Simulation summary

1. In₂GaSb₃ in Imm2, no. 44: DFT (LDA) (remark: doubtful: it includes the strain energy of another functional's geometry) formation energy -0.08 eV per atom
2. YMn₆SnSi₃Ge₂ in P-6m2, no. 187: DFT-PBE formation energy -0.31 eV per atom